Computed values

[r²SCAN] Pd4LaB (Pnma, no. 62): volume = 16.6 Å³/atom
[r²SCAN] Ga7Cu2Co (P4/mnc, no. 128): volume = 14.6 Å³/atom
[r²SCAN] Ir6Sr3KO19 (R3, no. 146): volume = 13.9 Å³/atom
[r²SCAN+rVV10] Ge12Sb (C2/m, no. 12): volume = 23.7 Å³/atom
[r²SCAN] OsCoNdSi2 (I-4m2, no. 119): volume = 16.4 Å³/atom
[r²SCAN+rVV10] BiNa2SbSe4 (P2/m, no. 10): volume = 25.9 Å³/atom
[r²SCAN] W2HgSe2S2 (P-3m1, no. 164): volume = 21.5 Å³/atom
[r²SCAN] MoWTi2C4 (P6_3mc, no. 186): volume = 10.2 Å³/atom
[r²SCAN] OsNi11P4 (P1, no. 1): volume = 10.9 Å³/atom
[r²SCAN+rVV10] Al2In4S9 (Cmc2_1, no. 36): volume = 22.8 Å³/atom
[r²SCAN] ZrYAs2 (R-3m, no. 166): volume = 22.2 Å³/atom
[r²SCAN] Hg2W8V4Ti (C2/m, no. 12): volume = 16.2 Å³/atom